First-principles data

formula, system, method, remark, result
the gas-phase reaction CoCp(CO) + SiH3NHSiH3 → CoH(N(SiH3)2)Cp(CO), second reactant: a molecular model of an imide bridge; surface modeled: silicon nitride, transition-state theory with Eckart tunneling on r2SCAN-D4//ωB97X-D3(BJ), "not checked against measurements; needs a change of spin, so may be far slower", decadic logarithm of the infinite-pressure rate coefficient in cm³ s⁻¹ molecule⁻¹ for the singlet route at 100 °C -20.5; decadic logarithm of the infinite-pressure rate coefficient in cm³ s⁻¹ molecule⁻¹ for the singlet route at 200 °C -19.7; decadic logarithm of the infinite-pressure rate coefficient in cm³ s⁻¹ molecule⁻¹ for the singlet route at 300 °C -19.1; decadic logarithm of the infinite-pressure rate coefficient in cm³ s⁻¹ molecule⁻¹ for the singlet route at 400 °C -18.7
vapor-phase conversion of Pt(acac)2 and Zn(C2H5)2 into Pt(C2H5)(acac) and Zn(C2H5)(acac) via exchange of ligands, acac: acetylacetonate, transition-state theory with Eckart tunneling on PW6B95-D3(BJ)//ωB97X-D3(BJ), not checked against measurements, "log10 k at 100 °C (high-pressure limit, k in cm³ molecule⁻¹ s⁻¹) -26.6; log10 k at 200 °C (high-pressure limit, k in cm³ molecule⁻¹ s⁻¹) -24.3; log10 k at 300 °C (high-pressure limit, k in cm³ molecule⁻¹ s⁻¹) -22.7; log10 k at 400 °C (high-pressure limit, k in cm³ molecule⁻¹ s⁻¹) -21.6"
the gas-phase protolysis SiH(CH3)3 + HCOOH → Si(CH3)3(OCHO) + H2, -, transition-state theory with Eckart tunneling on PBE0-D3(BJ)//ωB97X-D3(BJ), the same calculation in ωB97M-V missed its lab check on rates, "log10 k at 100 °C (high-pressure limit, k in cm³ molecule⁻¹ s⁻¹) -29.4; log10 k at 200 °C (high-pressure limit, k in cm³ molecule⁻¹ s⁻¹) -26.3; log10 k at 300 °C (high-pressure limit, k in cm³ molecule⁻¹ s⁻¹) -24.2; log10 k at 400 °C (high-pressure limit, k in cm³ molecule⁻¹ s⁻¹) -22.7"
gas-phase abstraction pathway from Zn(C2H5)2 + CH3 to Zn(CH3CH)(C2H5) + CH4, -, transition-state theory with Eckart tunneling on PW6B95-D3(BJ)//ωB97X-D3(BJ), -, "log10 k at 100 °C (high-pressure limit, k in cm³ molecule⁻¹ s⁻¹) -16.7; log10 k at 200 °C (high-pressure limit, k in cm³ molecule⁻¹ s⁻¹) -16.0; log10 k at 300 °C (high-pressure limit, k in cm³ molecule⁻¹ s⁻¹) -15.4; log10 k at 400 °C (high-pressure limit, k in cm³ molecule⁻¹ s⁻¹) -15.0"
the gas-phase abstraction Ni(dmap)2 + H → Ni(CH3N(CH3)CH2CH(CH2)O)(dmap) + H2, dmap: 1-dimethylamino-2-propoxide, transition-state theory with Eckart tunneling on ωB97M-V//ωB97X-D3(BJ), not checked against measurements; spin-contaminated, "log10 k at 100 °C (high-pressure limit, k in cm³ molecule⁻¹ s⁻¹) -15.9; log10 k at 200 °C (high-pressure limit, k in cm³ molecule⁻¹ s⁻¹) -14.8; log10 k at 300 °C (high-pressure limit, k in cm³ molecule⁻¹ s⁻¹) -14.0; log10 k at 400 °C (high-pressure limit, k in cm³ molecule⁻¹ s⁻¹) -13.5"
gas-phase reaction Si(CH3)3(NHSi(CH3)3) + Si(CH3)(OSiH3)3 → Si(CH3)4 + Si(CH3)3(NHSi(OSiH3)3), second reactant: a molecular model of a methyl; surface modeled: a low-k organosilicate, transition-state theory with Eckart tunneling on ωB97M-V//ωB97X-D3(BJ), not checked against measurements, "log10 k at 100 °C (high-pressure limit, k in cm³ molecule⁻¹ s⁻¹) -52.0; log10 k at 200 °C (high-pressure limit, k in cm³ molecule⁻¹ s⁻¹) -45.0; log10 k at 300 °C (high-pressure limit, k in cm³ molecule⁻¹ s⁻¹) -40.4; log10 k at 400 °C (high-pressure limit, k in cm³ molecule⁻¹ s⁻¹) -37.2"
gas-phase addition pathway from MoO2Br2 + SiH4 to MoO(SiH3)(OH)Br2, -, transition-state theory with Eckart tunneling on PBE0-D3(BJ)//ωB97X-D3(BJ), not checked against measurements; may be far slower at low pressure, "log10 k at 100 °C (high-pressure limit, k in cm³ molecule⁻¹ s⁻¹) -34.7; log10 k at 200 °C (high-pressure limit, k in cm³ molecule⁻¹ s⁻¹) -30.3; log10 k at 300 °C (high-pressure limit, k in cm³ molecule⁻¹ s⁻¹) -27.3; log10 k at 400 °C (high-pressure limit, k in cm³ molecule⁻¹ s⁻¹) -25.1"
gas-phase reaction TiBr4 + N2H4 → Ti(NH2NH)Br3 + HBr, -, transition-state theory with Eckart tunneling on ωB97M-V//ωB97X-D3(BJ), this method missed its lab check on rates; one step's saddle wasn't found in DFT, "log10 k at 100 °C (high-pressure limit, k in cm³ molecule⁻¹ s⁻¹) -12.9; log10 k at 200 °C (high-pressure limit, k in cm³ molecule⁻¹ s⁻¹) -13.1; log10 k at 300 °C (high-pressure limit, k in cm³ molecule⁻¹ s⁻¹) -13.2; log10 k at 400 °C (high-pressure limit, k in cm³ molecule⁻¹ s⁻¹) -13.2"
gas-phase reaction MoO2Br2 + B(OH)(OSiH3)2 → MoO2(OB(OSiH3)2)Br + HBr, second reactant: a molecular model of boron's hydroxyl; surface modeled: silica, transition-state theory with Eckart tunneling on PBE0-D3(BJ)//ωB97X-D3(BJ), "not checked against measurements; another of the model's groups binds in the highest saddle, which may lie too low", "log10 k at 100 °C (high-pressure limit, k in cm³ molecule⁻¹ s⁻¹) -23.2; log10 k at 200 °C (high-pressure limit, k in cm³ molecule⁻¹ s⁻¹) -21.7; log10 k at 300 °C (high-pressure limit, k in cm³ molecule⁻¹ s⁻¹) -20.7; log10 k at 400 °C (high-pressure limit, k in cm³ molecule⁻¹ s⁻¹) -20.0"
gas-phase reaction Si(CH3)3(OCH3) + Si(OOH)(OSiH3)3 → Si(CH3)3(OOSi(OSiH3)3) + CH3OH, second reactant: a molecular model of a hydroperoxide; surface modeled: silica, transition-state theory with Eckart tunneling on ωB97M-V//ωB97X-D3(BJ), not checked against measurements, "log10 k at 100 °C (high-pressure limit, k in cm³ molecule⁻¹ s⁻¹) -29.2; log10 k at 200 °C (high-pressure limit, k in cm³ molecule⁻¹ s⁻¹) -26.8; log10 k at 300 °C (high-pressure limit, k in cm³ molecule⁻¹ s⁻¹) -25.2; log10 k at 400 °C (high-pressure limit, k in cm³ molecule⁻¹ s⁻¹) -24.1"
gas-phase addition pathway from WOCl4 + BCl3 to W(BCl2O)Cl5, -, transition-state theory with Eckart tunneling on CCSD(T)//ωB97X-D3(BJ), "not checked against measurements; may be far slower at low pressure; its basis overbinds saddles with such heavy atoms, so the barrier is probably too low", "log10 k at 100 °C (high-pressure limit, k in cm³ molecule⁻¹ s⁻¹) -21.9; log10 k at 200 °C (high-pressure limit, k in cm³ molecule⁻¹ s⁻¹) -20.4; log10 k at 300 °C (high-pressure limit, k in cm³ molecule⁻¹ s⁻¹) -19.5; log10 k at 400 °C (high-pressure limit, k in cm³ molecule⁻¹ s⁻¹) -18.7"
gas-phase reaction Rh(CH2CHCH2)3 + HCl → Rh(CH2CHCH2)2Cl + CH3CHCH2, -, transition-state theory with Eckart tunneling on PW6B95-D3(BJ)//ωB97X-D3(BJ), the same calculation in ωB97M-V missed its lab check on rates, "log10 k at 100 °C (high-pressure limit, k in cm³ molecule⁻¹ s⁻¹) -18.8; log10 k at 200 °C (high-pressure limit, k in cm³ molecule⁻¹ s⁻¹) -17.7; log10 k at 300 °C (high-pressure limit, k in cm³ molecule⁻¹ s⁻¹) -17.0; log10 k at 400 °C (high-pressure limit, k in cm³ molecule⁻¹ s⁻¹) -16.5"
gas-phase reaction NbBr5 + HI → NbBr4I + HBr, -, transition-state theory with Eckart tunneling on PW6B95-D3(BJ)//ωB97X-D3(BJ), the same calculation in ωB97M-V missed its lab check on rates, "log10 k at 100 °C (high-pressure limit, k in cm³ molecule⁻¹ s⁻¹) -15.7; log10 k at 200 °C (high-pressure limit, k in cm³ molecule⁻¹ s⁻¹) -15.2; log10 k at 300 °C (high-pressure limit, k in cm³ molecule⁻¹ s⁻¹) -14.9; log10 k at 400 °C (high-pressure limit, k in cm³ molecule⁻¹ s⁻¹) -14.6"
the gas-phase oxidative addition CuI + H2 → CuH2I, -, transition-state theory with Eckart tunneling on PW6B95-D3(BJ)//ωB97X-D3(BJ), "the same calculation in ωB97M-V missed its lab check on rates; needs a change of spin, so may be far slower; may be far slower at low pressure; a path in another spin may be far faster", log10 of the HPL rate coefficient (cm³ molecule⁻¹ s⁻¹) on the triplet PES at 100 °C -54.2; log10 of the HPL rate coefficient (cm³ molecule⁻¹ s⁻¹) on the triplet PES at 200 °C -44.9; log10 of the HPL rate coefficient (cm³ molecule⁻¹ s⁻¹) on the triplet PES at 300 °C -38.8; log10 of the HPL rate coefficient (cm³ molecule⁻¹ s⁻¹) on the triplet PES at 400 °C -34.5
gas-phase reaction MoF6 + C6H5OH → Mo(OC6H5)F5 + HF, "second reactant: a molecular model of a phenolic hydroxyl; surface modeled: an oxidised carbon mask, or a resist", transition-state theory with Eckart tunneling on PW6B95-D3(BJ)//ωB97X-D3(BJ), not checked against measurements, "log10 k at 100 °C (high-pressure limit, k in cm³ molecule⁻¹ s⁻¹) -22.5; log10 k at 200 °C (high-pressure limit, k in cm³ molecule⁻¹ s⁻¹) -21.0; log10 k at 300 °C (high-pressure limit, k in cm³ molecule⁻¹ s⁻¹) -20.0; log10 k at 400 °C (high-pressure limit, k in cm³ molecule⁻¹ s⁻¹) -19.3"
gas-phase oxidative addition Rh(C2H4)2(acac) + H2O → RhH(C2H4)2(acac)(OH), acac: acetylacetonate, transition-state theory with Eckart tunneling on PW6B95-D3(BJ)//ωB97X-D3(BJ), the same calculation in ωB97M-V missed its lab check on rates; may be far slower at low pressure, "log10 k at 100 °C (high-pressure limit, k in cm³ molecule⁻¹ s⁻¹) -36.5; log10 k at 200 °C (high-pressure limit, k in cm³ molecule⁻¹ s⁻¹) -31.7; log10 k at 300 °C (high-pressure limit, k in cm³ molecule⁻¹ s⁻¹) -28.5; log10 k at 400 °C (high-pressure limit, k in cm³ molecule⁻¹ s⁻¹) -26.1"
gas-phase protolysis Ir(acac)(CO)2 + HCl → IrCl(CO)2 + Hacac, "Hacac: acetylacetone (enol), acac: acetylacetonate", transition-state theory with Eckart tunneling on ωB97M-V//ωB97X-D3(BJ), this method missed its lab check on rates, "log10 k at 100 °C (high-pressure limit, k in cm³ molecule⁻¹ s⁻¹) -23.0; log10 k at 200 °C (high-pressure limit, k in cm³ molecule⁻¹ s⁻¹) -20.9; log10 k at 300 °C (high-pressure limit, k in cm³ molecule⁻¹ s⁻¹) -19.5; log10 k at 400 °C (high-pressure limit, k in cm³ molecule⁻¹ s⁻¹) -18.5"
gas-phase reaction Hf(CH3)2Cp2 + SiH3OH → Hf(OSiH3)(CH3)2Cp + CpH, "second reactant: a molecular model of a lone silanol, in its smallest model; surface modeled: silica", transition-state theory with Eckart tunneling on PW6B95-D3(BJ)//ωB97X-D3(BJ), "not checked against measurements; part of the path wasn't followed, so the barrier may be higher", "log10 k at 100 °C (high-pressure limit, k in cm³ molecule⁻¹ s⁻¹) -25.5; log10 k at 200 °C (high-pressure limit, k in cm³ molecule⁻¹ s⁻¹) -23.4; log10 k at 300 °C (high-pressure limit, k in cm³ molecule⁻¹ s⁻¹) -21.9; log10 k at 400 °C (high-pressure limit, k in cm³ molecule⁻¹ s⁻¹) -20.9"
gas-phase reaction MoO2Br2 + Si(CH3)(OSiH3)3 → MoO(OSi(OSiH3)3)(CH3)Br2, second reactant: a molecular model of a methyl; surface modeled: a low-k organosilicate, transition-state theory with Eckart tunneling on PW6B95-D3(BJ)//ωB97X-D3(BJ) (ωB97X-V for some structures), "not checked against measurements; another of the model's groups binds in the highest saddle, which may lie too low", "log10 k at 100 °C (high-pressure limit, k in cm³ molecule⁻¹ s⁻¹) -34.2; log10 k at 200 °C (high-pressure limit, k in cm³ molecule⁻¹ s⁻¹) -30.6; log10 k at 300 °C (high-pressure limit, k in cm³ molecule⁻¹ s⁻¹) -28.2; log10 k at 400 °C (high-pressure limit, k in cm³ molecule⁻¹ s⁻¹) -26.5"
gas-phase reaction Ru(chd)(CO)2 + C6H5OH → RuH(OC6H5)(chd)(CO)2, "second reactant: a molecular model of a phenolic hydroxyl; surface modeled: an oxidised carbon mask, or a resist; chd: 1,3-cyclohexadiene", transition-state theory with Eckart tunneling on ωB97M-V//ωB97X-D3(BJ), not checked against measurements, "log10 k at 100 °C (high-pressure limit, k in cm³ molecule⁻¹ s⁻¹) -26.0; log10 k at 200 °C (high-pressure limit, k in cm³ molecule⁻¹ s⁻¹) -24.0; log10 k at 300 °C (high-pressure limit, k in cm³ molecule⁻¹ s⁻¹) -22.7; log10 k at 400 °C (high-pressure limit, k in cm³ molecule⁻¹ s⁻¹) -21.7"
the gas-phase protolysis Ga(CH3)3 + CH3OH → Ga(CH3O)(CH3)2 + CH4, -, transition-state theory with Eckart tunneling on PBE0-D3(BJ)//ωB97X-D3(BJ), the same calculation in ωB97M-V missed its lab check on rates, "log10 k at 100 °C (high-pressure limit, k in cm³ molecule⁻¹ s⁻¹) -17.7; log10 k at 200 °C (high-pressure limit, k in cm³ molecule⁻¹ s⁻¹) -17.0; log10 k at 300 °C (high-pressure limit, k in cm³ molecule⁻¹ s⁻¹) -16.4; log10 k at 400 °C (high-pressure limit, k in cm³ molecule⁻¹ s⁻¹) -16.0"
the gas-phase abstraction Pt(MeCp)(CH3)3 + OH → Pt(cyclo[C(CH2)CHCHCHCH])(CH3)3 + H2O, -, transition-state theory with Eckart tunneling on PW6B95-D3(BJ)//ωB97X-D3(BJ), not checked against measurements, "log10 k at 100 °C (high-pressure limit, k in cm³ molecule⁻¹ s⁻¹) -12.2; log10 k at 200 °C (high-pressure limit, k in cm³ molecule⁻¹ s⁻¹) -12.4; log10 k at 300 °C (high-pressure limit, k in cm³ molecule⁻¹ s⁻¹) -12.5; log10 k at 400 °C (high-pressure limit, k in cm³ molecule⁻¹ s⁻¹) -12.6"
the gas-phase silylation WOCl4 + SiHCl3 → WO(SiCl3)Cl3 + HCl, -, transition-state theory with Eckart tunneling on PBE0-D3(BJ)//ωB97X-D3(BJ), not checked against measurements, "log10 k at 100 °C (high-pressure limit, k in cm³ molecule⁻¹ s⁻¹) -34.3; log10 k at 200 °C (high-pressure limit, k in cm³ molecule⁻¹ s⁻¹) -30.3; log10 k at 300 °C (high-pressure limit, k in cm³ molecule⁻¹ s⁻¹) -27.6; log10 k at 400 °C (high-pressure limit, k in cm³ molecule⁻¹ s⁻¹) -25.7"
gas-phase reaction HfCl4 + Si(OOH)(OSiH3)3 → Hf(OOSi(OSiH3)3)Cl3 + HCl, second reactant: a molecular model of a hydroperoxide; surface modeled: silica, transition-state theory with Eckart tunneling on r2SCAN-D4//ωB97X-D3(BJ), "not checked against measurements; another of the model's groups binds in the highest saddle, which may lie too low; overstated, as the saddle lies below the reactants", "log10 k at 100 °C (high-pressure limit, k in cm³ molecule⁻¹ s⁻¹) -12.0; log10 k at 200 °C (high-pressure limit, k in cm³ molecule⁻¹ s⁻¹) -12.9; log10 k at 300 °C (high-pressure limit, k in cm³ molecule⁻¹ s⁻¹) -13.5; log10 k at 400 °C (high-pressure limit, k in cm³ molecule⁻¹ s⁻¹) -13.9"